Computed values

Formula  Case  Method  Remark  Result
thermal ALD cycle Ni(CH2CHCH2)2 → purge → Si3H8 → purge for NiSi2 on the Si-terminated (111) surface of NiSi2  doses: 10 Pa for 2 s then 100 Pa for 10 s, with 5 s purges  a mean-field microkinetic model on rev-vdW-DF2 (worse than guessing on published processes)  this model missed its lab check; growth from the precursor alone may be false; the model has no sink for the precursor's carbon, so any that stays limits growth; saturation is unsure, as dense layers rebuild the surface; unlimited, CVD-like growth from an endless supply of gas, with solid C favoured  net Ni growth per cycle at 400 °C 810 atoms/nm²; net Si growth per cycle at 400 °C 1600 atoms/nm²
thermal ALD of Ni2Si on Ni-terminated δ-Ni2Si(100) (axes b < a < c) from Ni(tmeda)Cl2, then SiH2I2  doses: 10 Pa for 2 s then 100 Pa for 10 s, with 5 s purges, tmeda: tetramethylethylenediamine  a mean-field microkinetic model on optB88-vdW//rev-vdW-DF2 (worse than guessing on published processes)  this model missed its lab check; growth from the precursor alone may be false; the model has no sink for the precursor's carbon, so any that stays limits growth; some by-products' volatility is assumed; saturation is unsure, as dense layers rebuild the surface; self-limited growth, off the film's composition; the amount may depend on the film's assumed reach  net Ni growth per cycle at 100 °C 21 atoms/nm²; net Si growth per cycle at 100 °C 41 atoms/nm²; net Ni growth per cycle at 200 °C 27 atoms/nm²; net Si growth per cycle at 200 °C 54 atoms/nm²